Q: What does r²SCAN give for Pd2Pt5Ga [Pbam]?
A: The mean Bader basin volume (Pd) is 14.1 Å³, the mean Bader basin volume (Pt) is 16.3 Å³ and the mean Bader basin volume (Ga) is 10.6 Å³.

Task: estimate the r2SCAN+rVV10 result for C15H10BF2NO [No. 2].
Answer: mean Bader basin volume (C) 10.1 Å³, mean Bader basin volume (H) 6.0 Å³, mean Bader basin volume (B) 1.1 Å³, mean Bader basin volume (O) 14.8 Å³, mean Bader basin volume (N) 11.6 Å³ and mean Bader basin volume (F) 15.9 Å³

Task: estimate the r²SCAN result for Mg6NiPd5 [Cmmm].
Answer: mean Bader basin volume (Mg) 5.5 Å³, mean Bader basin volume (Ni) 21.6 Å³ and mean Bader basin volume (Pd) 26.0 Å³

Q: What does r²SCAN give for YNiGa3Ge [No. 107]?
A: The mean Bader basin volume (Y) is 15.3 Å³, the mean Bader basin volume (Ni) is 14.9 Å³, the mean Bader basin volume (Ga) is 17.2 Å³ and the mean Bader basin volume (Ge) is 22.3 Å³.

Q: What does r²SCAN give for TaRuSb [No. 216]?
A: The mean Bader basin volume (Ta) is 15.8 Å³, the mean Bader basin volume (Ru) is 20.1 Å³ and the mean Bader basin volume (Sb) is 22.4 Å³.

Q: What does r²SCAN give for BaRhIn2 [No. 63]?
A: The mean Bader basin volume (Ba) is 27.6 Å³, the mean Bader basin volume (Rh) is 24.4 Å³ and the mean Bader basin volume (In) is 26.4 Å³.

Q: What does r²SCAN give for Ti3V [No. 63]?
A: The mean Bader basin volume (Ti) is 15.5 Å³ and the mean Bader basin volume (V) is 20.8 Å³.

Task: estimate the r²SCAN result for Ca4Mg3Ag [P4/mmm].
Answer: mean Bader basin volume (Ca) 17.5 Å³, mean Bader basin volume (Mg) 42.0 Å³ and mean Bader basin volume (Ag) 40.7 Å³